DFT results

Q: What does r²SCAN+rVV10 give for BrCuS in P-3m1, no. 164?
A: The interband imaginary permittivity ε″ at 3 eV is 1.6 and the interband imaginary permittivity ε″ at 5 eV is 3.4.

Task: estimate the r²SCAN+rVV10 result for Br$_{2}$GeLu$_{2}$ in R-3m, no. 166.
Answer: Ge NQCC (absolute value) 0.265 MHz, highest ν$_{NQR}$(Ge) 0.044 MHz, V$_{zz}$(Br) -2.61 ×10²¹ V/m², η of the EFG at Br 0.00, Br NQCC (absolute value) 19.5 MHz and highest ν$_{NQR}$(Br) 9.75 MHz

Task: estimate the r²SCAN+U result for vanadium(IV) oxide(B) in C2/m, no. 12.
Answer: N(E$_{F}$) 0.25 per eV per atom

Task: estimate the r²SCAN result for AuCa$_{6}$NPd$_{2}$ in P2$_{1}$/c, no. 14.
Answer: ω$_{p}$ 2.17 eV, Fermi-surface rms average of v$_{F}$ 3.20 ×10⁵ m/s, product of electrical resistivity ρ and carrier mean free path λ 36.2 ×10⁻¹⁶ Ω m², minimum plasma frequency 2.04 eV, ħω_p (max) 2.28 eV and resistivity scaling figure of merit ρλ for the best axis 33.1 ×10⁻¹⁶ Ω m²

Task: estimate the r²SCAN result for ordered Mg$_{0.25}$Cd$_{0.75}$O in P-43m, no. 215.
Answer: slope of E$_{g}$ versus pressure 4.7 meV/GPa, calculated band-gap deformation potential dE_g/d ln V -0.53 eV, calculated a$_{V}$ (lowest direct gap) -1.04 eV and bulk modulus B 112 GPa

Task: estimate the r²SCAN result for S$_{4}$ScSr$_{2}$Y in P2/m, no. 10.
Answer: T$_{lum}$ (film thickness 10 nm) 87 %, width of the energy range where the principal components of Re ε differ in sign 0.00 eV and average imaginary part of the interband relative permittivity (800–2500 nm) 4.1

Q: What does HSE06 give for CoIn$_{3}$Na$_{3}$O$_{8}$ in R-3m, no. 166?
A: The calculated band-gap energy is 2.72 eV.

Task: estimate the r²SCAN shifted to the HSE06 gap with spin–orbit coupling result for C$_{2}$F$_{2}$O$_{6}$Pb$_{2}$Ra in R-3m, no. 166.
Answer: n(0) 1.93, high-frequency dielectric constant 3.73, index of refraction n for 589 nm light 1.98, long-wavelength refractive-index anisotropy 0.196, birefringence at a wavelength of 589 nm 0.220 and Abbe number (ν$_{d}$) 28